BaCr2H4O [I4mm] | r2SCAN | formation energy -0.60 eV per atom
Cu2GaAlS4 [P-42c] | r2SCAN | formation energy -0.83 eV per atom
AcMn2GeN [Cmcm] | r2SCAN | density 7.91 g/cm³ | cohesive energy 4.56 eV/atom
CuNi3O4 [Cmmm] | r2SCAN | net magnetic moment 0.12 μB per atom